With phonons alone in r2SCAN, at 300 K, we obtain for SrCuSi (P63/mmc) an electron mean free path λ at room temperature (r2SCAN) of 7.1 nm.
Calculations on Zr5AlPb3 (P63/mcm) with DFT-r2SCAN yield an atomic volume of 22.3 Å³/atom.
With DFT-r2SCAN, we obtain for KBaNbO4 (P4/nmm) a net magnetization of 0.00 μ_B/atom.
Calculations on Be(N3)Cl (C2/m) with r2SCAN+rVV10 yield an ε(0) of 4.5.
With DFT-r2SCAN, we obtain for Cs2LaF5 (I-4m2) a net magnetization of 0.00 μ_B/atom.
Calculations on SbTeBr (Pnma) with DFT-HSE06 yield a calculated band gap of 1.47 eV.
Calculations on YbInGa (P63mc) with BEEF-vdW yield a density ρ of 8.05 g/cm^3 and a density of states at the Fermi level of 0.31 per eV per atom.
Calculations on clinopyroxene CaZnGe2O6 (C2/c) with a calculation of effective masses (r2SCAN on HSE06's structure, without spin-orbit coupling) yield a depth of the highest opposite-spin valence state below the valence band maximum of 0.00 eV.
With Boltzmann equation in PET-MAD, on a structure that the potential relaxed and DFT didn't, we obtain for Cs2NbSbO6 (P21/m) (temperature: 300) a relative weight of the Wigner coherence term in κ_lat at room temperature (BTE with an ML interatomic potential) of 20 %, a relative contribution of four-phonon processes to the scattering of heat-carrying modes at room temperature, from the Boltzmann transport equation with a machine-learned potential of 15 % and a cutoff MFP giving half of the total lattice thermal conductivity at room temperature by the BTE with a machine-learned force field of 3.6 nm.
With linear response in PBEsol, we obtain for YRhBi (F-43m) an electron-phonon coupling constant λ of 0.53.
Calculations on PdSiTe (Pca21) with r2SCAN+rVV10 yield an atomic volume of 20.0 Å³/atom.
With r2SCAN+rVV10, we obtain for LiAsTe2 (R-3m) a density ρ of 5.52 g/cm^3, a formation energy with respect to competing phases of 54 meV per atom and a cohesive energy of 2.80 eV per atom.